Calculated properties

formula & system & functional & remark & result \\
\hline
H2Se adsorbed on the hydroxylated monoclinic HfO2 (-111) surface (2.3 terminal OH/nm² and 2.3 bridging OH/nm²) & coverage 0.76 × 10¹⁴ cm⁻², molecular state & r²SCAN+rVV10 & at best metastable, as a reacted form is lower in r2SCAN+rVV10 & deformation energy of the substrate 0.10 eV; adsorbate distortion energy 0.00 eV; E_int between the deformed adsorbate and surface -0.84 eV; E_ads,nl (nonlocal dispersion part of the adsorption energy) -0.22 eV; change in zero-point energy upon adsorption 0.07 eV; highest harmonic vibrational frequency of the adsorbate 2403 cm⁻¹ \\
EtSH adsorbed on bare β-Mo2N(001) & coverage 0.69 × 10¹⁴ cm⁻², molecular state & r²SCAN+rVV10 & the surface is metastable, as it has a lower form; at best metastable, as a reacted form is lower in r2SCAN+rVV10 & deformation energy of the substrate 0.09 eV; adsorbate distortion energy 0.05 eV; E_int between the deformed adsorbate and surface -1.48 eV; E_ads,nl (nonlocal dispersion part of the adsorption energy) -0.40 eV \\
PH3 adsorbed on bare TiN(111), ending in Ti & coverage 1.08 per nm², intact & r²SCAN+rVV10 & the slab's magnetism is unchecked; the slab's magnetism is probably much exaggerated; at best metastable, as a reacted form is lower in r2SCAN+rVV10 & deformation energy of the substrate 0.04 eV; adsorbate distortion energy 0.79 eV; E_int between the deformed adsorbate and surface -2.28 eV; E_ads,nl (nonlocal dispersion part of the adsorption energy) -0.24 eV; change in zero-point energy upon adsorption 0.02 eV; highest harmonic vibrational frequency of the adsorbate 1626 cm⁻¹ \\
BMe3 adsorbed on Si(100)-(2×1), with one OH and one H on each dimer, and every OH on the same side of the row & coverage 0.85 × 10¹⁴ cm⁻², molecular state & r²SCAN+rVV10 & - & deformation energy of the substrate 0.12 eV; adsorbate distortion energy 0.53 eV; E_int between the deformed adsorbate and surface -1.16 eV; E_ads,nl (nonlocal dispersion part of the adsorption energy) -0.31 eV \\
AlMe3 adsorbed on a free monolayer of h-BN & coverage 0.74 × 10¹⁴ cm⁻², molecular state & r²SCAN+rVV10 & - & deformation energy of the substrate 0.14 eV; adsorbate distortion energy 0.17 eV; E_int between the deformed adsorbate and surface -0.90 eV; E_ads,nl (nonlocal dispersion part of the adsorption energy) -0.31 eV \\
SF4/NiSi(010), clean surface, Pnma setting (b shortest) & coverage 0.89 × 10¹⁴ cm⁻², molecular state & r²SCAN+rVV10 & the thin slab distorts; the surface is metastable, as it has a lower form; at best metastable, as a reacted form is lower in r2SCAN+rVV10 & deformation energy of the substrate 0.20 eV; adsorbate distortion energy 0.72 eV; E_int between the deformed adsorbate and surface -2.29 eV; E_ads,nl (nonlocal dispersion part of the adsorption energy) -0.34 eV; change in zero-point energy upon adsorption 0.00 eV; highest harmonic vibrational frequency of the adsorbate 698 cm⁻¹ \\
AsH3 adsorbed on OH-terminated amorphous SiO2 (4.1 OH nm⁻²) & coverage 0.69 × 10¹⁴ cm⁻², molecular state & r²SCAN+rVV10 & one small patch, and a learned potential made the glass; the surface is metastable, as it has a lower form & deformation energy of the substrate 0.02 eV; adsorbate distortion energy 0.01 eV; E_int between the deformed adsorbate and surface -0.45 eV; E_ads,nl (nonlocal dispersion part of the adsorption energy) -0.16 eV; change in zero-point energy upon adsorption 0.05 eV; highest harmonic vibrational frequency of the adsorbate 2266 cm⁻¹ \\
Rh(acac)3 adsorbed on bare Cu(111) & coverage 0.67 per nm², intact & r²SCAN+rVV10 & - & deformation energy of the substrate 0.02 eV; adsorbate distortion energy 0.56 eV; E_int between the deformed adsorbate and surface -1.51 eV; E_ads,nl (nonlocal dispersion part of the adsorption energy) -1.04 eV \\
MoCl5 on clean monoclinic WO3(001) & coverage 0.92 × 10¹⁴ cm⁻², molecular state & r²SCAN+rVV10 & - & deformation energy of the substrate 0.39 eV; adsorbate distortion energy 0.63 eV; E_int between the deformed adsorbate and surface -2.44 eV; E_ads,nl (nonlocal dispersion part of the adsorption energy) -0.55 eV; change in zero-point energy upon adsorption 0.03 eV; highest harmonic vibrational frequency of the adsorbate 411 cm⁻¹ \\
atomic Cl adsorbed on diamond(111), with one H on each top C atom & coverage 1.14 per nm² & r²SCAN+rVV10 & the gap nearly closes, so it's sensitive to the cell and method & deformation energy of the substrate 0.02 eV; E_int between the deformed adsorbate and surface -1.23 eV; E_ads,nl (nonlocal dispersion part of the adsorption energy) -0.10 eV; change in zero-point energy upon adsorption 0.01 eV; highest harmonic vibrational frequency of the adsorbate 113 cm⁻¹ \\
atomic fluorine adsorbed on the Ge(100)-(2×1) surface with one OH and one H per dimer, all OH groups on the same side of the dimer row & surface coverage 0.78 /nm² & r²SCAN+rVV10 & a bond of the surface opens & deformation energy of the substrate 1.50 eV; E_int between the deformed adsorbate and surface -4.90 eV; E_ads,nl (nonlocal dispersion part of the adsorption energy) -0.07 eV; change in zero-point energy upon adsorption 0.05 eV; highest harmonic vibrational frequency of the adsorbate 563 cm⁻¹ \\
TiCl4 on the 0.5 ML threefold-O (2×1) precovered Mo(110) surface & coverage 0.89 × 10¹⁴ cm⁻², molecular state & r²SCAN+rVV10 & partly dissociated, with a bond stretched by over 18%; at best metastable, as a reacted form is lower in r2SCAN+rVV10 & deformation energy of the substrate 0.62 eV; adsorbate distortion energy 2.11 eV; E_int between the deformed adsorbate and surface -4.83 eV; E_ads,nl (nonlocal dispersion part of the adsorption energy) -0.69 eV; change in zero-point energy upon adsorption 0.01 eV; highest harmonic vibrational frequency of the adsorbate 464 cm⁻¹ \\